Simulation summary

compound; symmetry; method; lowest zone-centre optic mode frequency (negative when imaginary) [1/cm]
Sr2P2O7; C2/m, No. 12; SevenNet-0+D3(BJ) (machine-learned potential); 37.31
CaScCuSe3; P21/m; MACE-MPA-0 (machine-learned potential); 55.22
Hf2Nb3C2N3; C2/m, No. 12; PET-OMAD-S (machine-learned potential); 101.4
RuNi4; I4/m, No. 87; PET-OMat-S (machine-learned potential); 189.7
NbRu2NiAl2; Amm2; PET-OMat-S (machine-learned potential); 122.3
RhCo4Ga5; P4/mmm, No. 123; PET-OMat-S (machine-learned potential); 66.03
Nb2CuC; P6_3/mmc, No. 194; DFT-PBEsol; 50.67
Pd2Zn5; P4/mbm; DFT-PBEsol; 46.61